According to DFT (LDA), Rb2ZrBr3Cl3 [Fmm2, no. 42] (remark: doubtful) has an electron effective mass of 1.02 electron masses.

At the DFT-HSE06 level, a neutral interstitial N atom (N_i) in Y2IrGa [P4/mmm, no. 123] (32-atom supercell) shows a density of states within about 0.4 eV of the Fermi level of 0.385 states/eV per atom.

At the DFT-r2SCAN level, the (10-10) surface of Cs2SnCl6 [P-3m1] (6.2 Å film) shows a surface energy of 0.13 J/m².

According to MS1, ordered In0.5Ga0.5As [R-3m, no. 166] has a density of states within about 0.4 eV of the Fermi level of 0.489 states/eV per atom.

At the r²SCAN+D3(BJ)-ATM level, a neutral Te vacancy (V_Te) in a sheet of ZrTe (36-atom supercell) (remark: doubtful) shows a net spin moment of the cell of 0.000 μB.

At the DFT-PBEsol level, Cd4ZnS4Te(100) [I-4m2, no. 119] (8.3 Å thick film) shows a surface energy of 0.36 J/m².

According to DFT-PBEsol, the (001) surface of Np2Se5 [P42/nmc] (10.3 Å film) (remark: doubtful: the k-mesh, or the interpolation on it, may be too coarse) has a largest spin moment on one atom of 3.343 μB.

At the DFT-HSE06 level, PdAsO4(110) [I41md, no. 109] (6.9 Å thick film) shows a density of states within about 0.2 eV of the Fermi level of 0.330 states/eV per atom.

At the MACE-MPA-0 (machine-learned potential) level, La5CS4 [I4/m] shows a shear modulus (Hill average) of 38.94 GPa, a Young's modulus (Hill average) of 99.45 GPa, an elastic constant C11 of 146.2 GPa, an elastic constant C12 of 45.37 GPa, an elastic constant C13 of 29.48 GPa and an elastic constant C33 of 168.3 GPa.

According to DFT-HSE06, Cs3Ag3P2 [R-3m, no. 166] has a bulk modulus of 20 GPa.

At the r²SCAN+rVV10 level, K2Sb2SeTe3 [P1, no. 1] shows a calculated widest gap near the Fermi level of 1.079 eV and a calculated gap between filled and empty levels of 1.079 eV.

According to DFT-HSE06, a neutral Sb vacancy (site 1 of 3) in In4Ga3Sb7 [R3] (28-atom cell) (remark: doubtful) has a net spin moment of the cell of 0.250 μB and a largest spin moment on one atom of 0.044 μB.